DFT results

| formula | symmetry | system | observed | theory | result |
|---|---|---|---|---|---|
| Mg3ZnO4 | Cmmm | +2.4% biaxial strain in the (001) plane | - | DFT-PBEsol | lattice constant a 6.114 Å; lattice constant b 8.653 Å; lattice constant c 2.957 Å; density 4.294 g/cm³; mean distance to the nearest neighbour 2.122 Å; shortest distance from Mg to its first shell of neighbours 2.108 Å |
| In2AlAs3 | Pm, no. 6 | -1.2% uniaxial strain along [100] | - | DFT (r2SCAN) | lattice constant a 7.211 Å; lattice constant b 4.231 Å; lattice constant c 10.34 Å; density 5.067 g/cm³; mean distance to the nearest neighbour 2.530 Å; shortest distance from In to its first shell of neighbours 2.587 Å |
| AgNiAsCl | R3m | - | - | DFT-PBE | lattice constant a 3.422 Å; lattice constant c 22.09 Å; density 6.157 g/cm³; mean distance to the nearest neighbour 2.456 Å; shortest distance from Cl to its first shell of neighbours 2.469 Å; longest distance from Cl to its first shell of neighbours 2.590 Å |
| W4Cr | R-3m, no. 166 | -3% biaxial strain in the (11-20) plane | - | DFT-PBE | lattice constant a 4.358 Å; lattice constant c 13.13 Å; density 17.69 g/cm³; mean distance to the nearest neighbour 2.610 Å; shortest distance from Cr to its first shell of neighbours 2.607 Å; longest distance from Cr to its first shell of neighbours 2.729 Å |
| Au3In2Ag | C2/m, no. 12 | at 4 GPa | - | DFT (r2SCAN) | lattice constant a 8.925 Å; lattice constant b 5.199 Å; lattice constant c 5.670 Å; density 13.73 g/cm³; mean distance to the nearest neighbour 2.791 Å; shortest distance from Au to its first shell of neighbours 2.769 Å |
| Ni4SiGe3 | Pm | +3% biaxial strain in the (001) plane | - | DFT-PBE | lattice constant a 5.511 Å; lattice constant b 3.547 Å; lattice constant c 5.605 Å; density 7.285 g/cm³; mean distance to the nearest neighbour 2.356 Å; shortest distance from Ge to its first shell of neighbours 2.362 Å |
| YHf2Zr | Pmm2, no. 25 | +1.2% uniaxial strain along [001] | - | DFT-PBEsol | lattice constant a 3.238 Å; lattice constant b 5.114 Å; lattice constant c 5.734 Å; density 9.393 g/cm³; mean distance to the nearest neighbour 3.145 Å; shortest distance from Hf to its first shell of neighbours 3.113 Å |
| ZrNbCN | P4/mmm, no. 123 | - | - | DFT-PBEsol | lattice constant a 3.205 Å; lattice constant c 4.477 Å; density 7.590 g/cm³; mean distance to the nearest neighbour 2.238 Å; shortest distance from Nb to its first shell of neighbours 2.238 Å; longest distance from Nb to its first shell of neighbours 2.266 Å |
| TaPtSe2Te2 | P2/m, no. 10 | - | - | PBE+D3(BJ) | lattice constant a 5.992 Å; lattice constant b 3.680 Å; lattice constant c 6.676 Å; density 8.916 g/cm³; mean distance to the nearest neighbour 2.635 Å; β of the conventional cell 93.17 ° |
| lanthanum cobaltate | Imma, no. 74 | -1.5% biaxial strain in the (010) plane | unstrained LaCoO3 (perovskite, R-3c): density = 7.3 g/cm³ (from unit-cell volume) | DFT-PBEsol | lattice constant a 5.257 Å; lattice constant b 7.700 Å; lattice constant c 5.354 Å; density 7.534 g/cm³; mean distance to the nearest neighbour 2.004 Å; shortest distance from Co to its first shell of neighbours 1.894 Å |
| ordered Zr0.5Ti0.5O2 | Cmmm, no. 65 | -0.5% biaxial strain in the (001) plane | unstrained Zr0.5Ti0.5O2 (orthorhombic, Pbcn): density = 5.15 g/cm³ (theoretical density from unit cell) | DFT-PBEsol | lattice constant a 6.601 Å; lattice constant b 6.667 Å; lattice constant c 3.115 Å; density 4.920 g/cm³; mean distance to the nearest neighbour 1.982 Å; shortest distance from Ti to its first shell of neighbours 1.947 Å |
| AlGa2N3 | Cc, no. 9 | -1% uniaxial strain along [100] | - | DFT-PBEsol | lattice constant a 5.404 Å; lattice constant b 9.487 Å; lattice constant c 5.448 Å; density 5.241 g/cm³; mean distance to the nearest neighbour 1.905 Å; shortest distance from Ga to its first shell of neighbours 1.939 Å |
| Au3Cu4 | Imm2, no. 44 | -2% biaxial strain in the (001) plane | - | DFT-PBEsol | lattice constant a 2.713 Å; lattice constant b 3.404 Å; lattice constant c 20.79 Å; density 14.62 g/cm³; mean distance to the nearest neighbour 2.581 Å; shortest distance from Cu to its first shell of neighbours 2.494 Å |
| MnRu3 | P63/mmc, no. 194 | - | - | DFT-PBEsol | lattice constant a 5.294 Å; lattice constant c 4.163 Å; density 11.77 g/cm³; mean distance to the nearest neighbour 2.560 Å |
| Sc2AlN3 | C2/m, no. 12 | - | - | DFT-PBEsol | lattice constant a 15.95 Å; lattice constant b 3.074 Å; lattice constant c 5.355 Å; density 4.255 g/cm³; mean distance to the nearest neighbour 2.128 Å; β of the conventional cell 109.2 ° |
| ordered Sn0.5Ge0.25Si0.25 | Pmm2, no. 25 | -1.5% biaxial strain in the (001) plane | - | DFT-PBEsol | lattice constant a 4.166 Å; lattice constant b 4.221 Å; lattice constant c 6.168 Å; density 5.176 g/cm³; mean distance to the nearest neighbour 2.534 Å; shortest distance from Sn to its first shell of neighbours 2.584 Å |